DFT results

Formula & Space group & Case & Method & Remark & Result & experiment \\
\hline
LiCd3 & P63/mmc & - & r²SCAN & - & minimum eigenvalue of the electron-phonon resistivity tensor ρ$_{e}$-ph at room temperature 7.36 μΩ-cm & - \\
orthorhombic GeAs$_{4}$O$_{12}$ & Pbcn, orthorhombic & - & r²SCAN & - & shear modulus μ 50 GPa; Young's modulus (Y) 119 GPa & - \\
ZnAl2GeN4 & I-42m & - & HSE06 & - & calculated minimum direct band gap 4.23 eV; calculated E$_{g}$^SOC 4.22 eV & - \\
orthorhombic BaY$_{2}$ZnO$_{5}$(100) surface & Pnma, orthorhombic & - & r2SCAN+rVV10 & - & surface energy γ 1.41 J/m^2 & - \\
Sm2MgGe2 & P4/mbm & - & r²SCAN & - & shear modulus μ 56 GPa; Young's modulus (Y) 135 GPa & - \\
ZnNiF6 & R-3 & - & BSE on r2SCAN & - & F K-edge linear dichroism 0.11 Mb; BSE core-exciton binding energy of the first F K-edge peak 2.9 eV & - \\
tetragonal AgZn$_{2}$InS$_{4}$ & I$\bar{4}$, tetragonal & - & DD-r2SCANH with spin-orbit coupling & - & calculated bandgap 2.52 eV & Ag0.5In0.5ZnS2 (alloy): optical gap = 1.95 eV (solid solution of ZnS and AgInS2) \\
tetragonal La$_{2}$BiO$_{2}$ & I4/mmm, tetragonal & - & r²SCAN & - & volume per atom 23.7 Å³ per atom & - \\
delafossite copper(I) ferrite & - & gap: HSE06, wavelength: 589, thickness: 100 & r2SCAN+U with independent particles and HSE06's gap, where absorption reaches 1 per μm & by direct transitions alone, 0.19 eV above the indirect gap & photon energy at which the absorption coefficient reaches 1 μm⁻¹ 1.96 eV & - \\
tetragonal RaTe$_{3}$O$_{8}$ & P4$_{2}$/m, tetragonal & - & r2SCAN+rVV10 & - & volume per atom 14.2 Å³ per atom & - \\
rhombohedral SrNi$_{4}$O$_{8}$ & R$\bar{3}$m, rhombohedral & - & r2SCAN+U & - & maximum atomic magnetic moment μ$_{max}$ 1.68 μB; saturation magnetization 0.00 T; energy of the lowest non-ferromagnetic order relative to the ferromagnetic state -3 meV per magnetic atom & - \\
orthorhombic Sr$_{2}$Cu$_{5}$Al$_{5}$(010) surface & Cmmm, orthorhombic & - & r²SCAN & - & surface energy γ 1.05 J/m^2 & - \\
Pb4Zr3TiO12 & P1 & carriers: holes & HSE06 with spin-orbit coupling where it matters, at 300 K & - & m*$_{DOS}$,h (HSE06) 1.66 m₀ & - \\
triclinic Cu$_{6}$Zn$_{2}$Ge(1$\bar{1}$1) surface & P$\bar{1}$, triclinic & - & r²SCAN & - & vacuum work function 4.76 eV & - \\
orthorhombic Tb$_{2}$Co$_{3}$Ge$_{5}$(121) surface & Ibam, orthorhombic & - & r²SCAN & - & vacuum work function 3.28 eV & - \\
tetragonal CaYAlO$_{4}$ (calcium yttrium aluminate) & I4mm, tetragonal & - & HSE06 & - & calculated minimum direct band gap 5.75 eV & - \\
monoclinic lanthanum dititanate & - & - & HSE06 & - & ΔH$_{f}$ -3.49 eV atom⁻¹ & - \\
tetragonal MgCdZn$_{2}$S$_{4}$ & I$\bar{4}$2m, tetragonal & - & r²SCAN & - & LTC in the direction of easiest heat flow at room temperature from the phonon Boltzmann equation at the r2SCAN level 11.44 W m⁻¹ K⁻¹ & - \\
Mg2Sn2SbP3 & C2 & - & r2SCAN+rVV10 & - & shear modulus μ 26 GPa; Young's modulus (Y) 67 GPa & - \\
monoclinic Ba$_{8}$Bi$_{4}$O$_{3}$ & C2, monoclinic & - & HSE06 & - & calculated minimum direct band gap 0.45 eV & - \\
orthorhombic Sr$_{2}$CuCoN$_{2}$ & Pmmm, orthorhombic & temperature: 300 & Boltzmann equation in the hybrid HSE06 & without scattering by spins & direction-averaged lattice thermal conductivity κ$_{lat}$ at room temperature from the HSE06 phonon BTE 19.83 W m⁻¹ K⁻¹; smallest eigenvalue of κ$_{lat}$ (HSE06, phonon BTE, T = 300 K) 6.88 W m⁻¹ K⁻¹; κ$_{L}$ anisotropy (max/min) at room temperature from the HSE06 phonon BTE 4.54 & - \\
monoclinic GaGe$_{3}$C$_{3}$N & Pm, monoclinic & - & HSE06 & - & calculated bandgap 2.87 eV & - \\
tetragonal CuGaGeS$_{4}$(110) surface & I$\bar{4}$, tetragonal & - & r²SCAN & may be polar & surface energy γ 0.70 J/m^2 & - \\
tetragonal PbZrO$_{4}$ & I4$_{1}$/a, tetragonal & - & ensemble Monte Carlo (on r2SCAN's valleys corrected by HSE06) & with imaginary phonons left out & drop in electron drift velocity from its peak to its value at twice the peak field 23 %; electron v$_{d}$,max 1.492 10⁷ cm/s; E-field to attain 90% of max. electron velocity 370 kV/cm; Monte Carlo electron mobility along the field 70 cm²/Vs; field E$_{peak}$ of maximum electron drift velocity 550 kV/cm; average energy per electron in an electric field of 100 kV/cm 0.050 eV & - \\
rhombohedral Li$_{2}$AgAl$_{2}$ & R$\bar{3}$m, rhombohedral & - & r²SCAN & - & crystal density 3.84 g/cm³; energy above the convex hull of competing phases -13 meV per atom; cohesive energy 2.87 eV atom⁻¹; electronic density of states at the Fermi level N(E$_{F}$) 0.17 per eV per atom & - \\
MgZnS2 & P-4m2 & anion: S & HSE06 & - & hydrolysis reaction energy ΔE for H$_{2}$S generation -0.26 eV per H₂O & - \\
orthorhombic Sc$_{2}$Si & Pnma, orthorhombic & - & r2SCAN, for the best-conducting or the mean polarisation & above a zero of ε1 at 0.27 eV that is too damped to count & lowest plasmon energy for the electric field along the most conductive direction or averaged over directions 15.47 eV & - \\
monoclinic Cd$_{2}$Zn$_{2}$TeSe$_{3}$ & C2, monoclinic & - & r2SCAN+rVV10 & - & bulk modulus B$_{0}$ 57 GPa & - \\
trigonal LaMnSbO$_{6}$ & P312, trigonal & - & r²SCAN & - & crystal density 5.75 g/cm³; energy above the convex hull of competing phases -39 meV per atom; cohesive energy 5.38 eV atom⁻¹ & - \\
CsCuO & Cmcm & - & HSE06, on the structure from r2SCAN, of the electrons alone, at long wavelengths & - & n$_{HSE06}$ 1.812; birefringence at the HSE06 level 0.304 & - \\
trigonal ordered Ge$_{0.5}$Si$_{0.5}$O$_{2}$ & P3$_{1}$21, trigonal & - & r²SCAN & - & net magnetization 0.00 μ_B/atom & - \\
hexagonal LaAuO$_{2}$ & P6$_{3}$/mmc, hexagonal & - & HSE06 with spin-orbit coupling & - & E$_{inv}$ (HSE06, negative for inverted bands) 3.48 eV; energy gap E$_{g}$ from HSE06 with spin-orbit interaction 3.47 eV; topologically nontrivial band gap calculated with HSE06 0.00 eV & - \\